Simulation summary

formula  symmetry  case  theory  remark  electronic density of states near the Fermi level (within about 0.2 eV) [states/eV per atom]
SnAuCu  F-43m, no. 216  (1 1 0) surface plane, 4.3 Å film  r2SCAN  doubtful  0.697
GaIrZr4  I422, no. 97  (1 0 0) surface plane, 16.5 Å film  HSE06  -  0.710